DFT results

According to r²SCAN, Tl2BaCeF8 (space group Pmmm) has an energy spacing of the two uppermost valence bands of 0.18 eV.
According to r²SCAN, BaBr₂·2H₂O (space group C2/c, monoclinic) has an energy spacing of the two uppermost valence bands of 0.00 eV.
At the r²SCAN level, ordered SrZr₀.₇₅Ti₀.₂₅O₃ (space group P-1, triclinic) shows an energy spacing of the two uppermost valence bands of 0.01 eV.
According to r2SCAN+rVV10, Ag₃Pr₂CsTe₅ (space group Cmcm, orthorhombic) has an energy spacing of the two uppermost valence bands of 0.07 eV.
At the r²SCAN level, Ta2O5 (space group Pbam) shows an energy spacing of the two uppermost valence bands of 0.00 eV.
According to r²SCAN, Cd₂OS (space group I-42d, tetragonal) has an energy spacing of the two uppermost valence bands of 0.07 eV.
At the r2SCAN+rVV10 level, ordered Cs₁.₅Na₀.₅HgCl₄ (space group P-3m1, trigonal) shows an energy spacing of the two uppermost valence bands of 0.00 eV.
According to r²SCAN, Na₂GeTeS₄ (space group I-4, tetragonal) has an energy spacing of the two uppermost valence bands of 0.53 eV.
At the r2SCAN+rVV10 level, C₁₀H₁₀Cl₂N₂O₄ (space group P2₁/c, monoclinic) shows an energy spacing of the two uppermost valence bands of 0.00 eV.
At the r2SCAN+rVV10 level, GaI₃ (space group P2₁/c, monoclinic) shows an energy spacing of the two uppermost valence bands of 0.00 eV.
At the r²SCAN level, Ag2Se2O7 (space group C2/m) shows an energy spacing of the two uppermost valence bands of 0.18 eV.
At the r2SCAN+rVV10 level, AgPmSrTe₃ (space group P2₁/m, monoclinic) shows an energy spacing of the two uppermost valence bands of 0.03 eV.
At the r²SCAN level, Zr₃La₄O₁₂ (space group P1, triclinic) shows an energy spacing of the two uppermost valence bands of 0.02 eV.
At the r2SCAN+rVV10 level, Hf₂MgRb₂Se₆ (space group C2/m, monoclinic) shows an energy spacing of the two uppermost valence bands of 0.00 eV.
At the r²SCAN level, Mg₃PN (space group Pm-3m, cubic) shows an energy spacing of the two uppermost valence bands of 0.00 eV.
At the r2SCAN+rVV10 level, NaIn(IO3)4 (space group P21/c) shows an energy spacing of the two uppermost valence bands of 0.00 eV.